Computed values

compound & space group & case & method & result \\
\hline
trigonal Pb₂SnSTe₂ & P3m1, trigonal & +1.6% biaxial strain in (0001), no Poisson relaxation & HSE06 hybrid DFT & calculated energy gap 0.90 eV \\
Zr2MoAu & Fm-3m & +2% biaxial strain in the (001) plane & HSE06 hybrid DFT & volume per atom 19.3 Å³/atom \\